Calculated properties

## Mg3WN4 (Pm, No. 6)
r2SCAN+rVV10 results
volume: 12.8 A^3/atom